Task: estimate the r2SCAN result for ordered WSi<sub>0.75</sub>Ge<sub>0.25</sub> (space group No. 12).
Answer: W-site bond length averaged over the 12 nearest neighbours 2.814 angstrom